Compound & System & Method & Remark & ¹¹⁵In quadrupolar coupling constant C_Q [MHz] \\
\hline
amorphous indium-zinc oxide (5:1 In:Zn) & In atom (bonded to 5 O at 2.07 to 2.22 Å) (the lower in coupling of 2 such), defect-free, quenched sample 7 & LAK on r²SCAN geometries & such values missed their lab check, which had only other elements; a learned potential made the glass & 298 \\